Computed values

lone tantalum atom on a free-standing one-layer 1H-MoS₂ membrane with a small pore of two neighbouring missing S columns by HSE06+rVV10 on r²SCAN+rVV10 geometries (remark: the same calculation in r2SCAN+rVV10 missed its lab check; a lower state that displaces an atom of the sheet isn't counted) → binding energy (at its deepest site, against the free atom, positive if bound) 8.02 eV, energy relative to an adatom on the pristine sheet (at its deepest site) -5.09 eV
gaseous GeMe3(OH), name: hydroxytrimethylgermane by PBE0-D3(BJ)//ωB97X-D3(BJ) (remark: not checked against measurements) → vertical ionization energy 9.64 eV, adiabatic ionization energy 9.01 eV
hydroxylated monoclinic ZrO2(-111), with 4.5 bridging OH per nm², reaction O-H* + Ru(tmm)(CO)3 → O-Ru(CO)3(tmm·H)* (Ru(tmm)(CO)3 = tricarbonyl(trimethylenemethane)ruthenium) at a full inhibitor layer of butanethiol (bound by BuSH + OH* → C4H9S* + H2O; 3.0 per nm²), less one molecule per cell,, 1.33 nm² cell, gas at 10 Pa by transition-state theory on r²SCAN+rVV10 (remark: not checked against measurements; an unconfirmed saddle; other bonds change too; the product can fall back, so it assumes a further step that takes 1 s; with estimated vibrations) → log10 of the net rate per site in s⁻¹, ignoring competing reactions (150 °C) -10.4, log10 of the net rate per site in s⁻¹, ignoring competing reactions (250 °C) -11.0, log10 of the net rate per site in s⁻¹, ignoring competing reactions (350 °C) -11.4
ZnEt2 adsorbed on amorphous Al2O3 with 7.2 F per nm², coverage 0.45 per nm², intact by HSE06-D3//r²SCAN+rVV10 (remark: not checked against measurements; one small patch, and a learned potential made the glass; the surface is metastable, as it has a lower form; at best metastable, as a reacted form is lower in r2SCAN+rVV10; a bond of the surface opens) → adsorption energy (negative if bound) -1.06 eV
reaction chd* → cyclo[CH2CHCHCHCHCH]* + H* on Al-terminated RuAl(100), chd: 1,3-cyclohexadiene by rev-vdW-DF2 (remark: the program warned about an electronic state) → C-H distance in the transition state (breaking bond) 1.85 Å, magnitude of the transition state's imaginary frequency (rigid slab) 390 cm-1, net Bader charge on the adsorbate in the transition state -1.59 e, zero-point correction to the forward barrier -0.14 eV
second transition state in the aqueous cleavage of the Si-As bond of Si(OH)3-AsH2 (a cluster model of arsenic-doped silicon) by OH⁻, 3 further explicit waters, etchant at 1 mol/L, associative path; at this point: Si-As breaks by B3LYP-D4/C-PCM → Si-As distance (bond to the leaving group) 2.859 Å, magnitude of the imaginary frequency 80 cm-1
isolated Ru adatom on 2 ML of pseudomorphic Ru on Rh(111) by PBEsol (remark: the added element's arrangement is assumed) → distance to the nearest Ru atom (at the easiest hop's saddle) 2.31 Å, height above the clean surface's outermost atom (at the easiest hop's saddle) 1.80 Å, Bader charge (at the easiest hop's saddle) -0.05 e, magnitude of its Hirshfeld spin moment (at the easiest hop's saddle) 0.00 μB
gas-phase reaction WF6 + Si(NH2)4 → W(NHSi(NH2)3)F5 + HF, second reactant: a molecular model of an amino group; surface modeled: silicon nitride by PW6B95-D3(BJ)//ωB97X-D3(BJ) (remark: not checked against measurements; another of the model's groups binds in the highest saddle, which may lie too low) → activation enthalpy at 298 K (from separated reactants, singlet path) 51.8 kJ/mol
NiSi (space group Pnma), unsupported 1.84-nm-thick nanosheet with (010) faces, made, 11 atomic layers, with 3.5 N atoms/nm² adsorbed in an ordered layer on the top face by r2SCAN → relaxed interlayer spacing (layers 1 and 2 from the top) 1.630 Å, relaxed interlayer spacing (layers 2 and 3 from the top) 1.663 Å, relaxed interlayer spacing (layers 3 and 4 from the top) 1.666 Å
MoSi₂ (space group I4/mmm), unsupported 1.95-nm-thick nanosheet with (001) faces, made, 15 atomic layers, both faces Si-terminated and cut 1.29 Å above the next Mo layer, 300 K, current along [110] by RPBE on rescaled r²SCAN geometries (remark: not checked against measurements) → ballistic conductance per width 5.23 G₀/nm, ballistic conductance per cross-sectional area 0.205 ×10¹⁵ S/m², ratio to the bulk's ballistic conductance per area 1.77, ratio to the bulk's conductivity (at the same constant relaxation time) 1.58
TiSi (space group Pnma), Si self-interstitial (Siᵢ) by r2SCAN (remark: not checked against measurements) → effective formation energy (stoichiometric crystal at 300 °C) 4.38 eV
h-BN-like ZnO with 25% Sr substitution on the cation sublattice, layers constrained to be planar, stress-free, one quasi-random Zn36Sr12O48 cell by PBEsol (remark: not checked against measurements) → lattice constant a 3.573 Å, lattice constant c 4.792 Å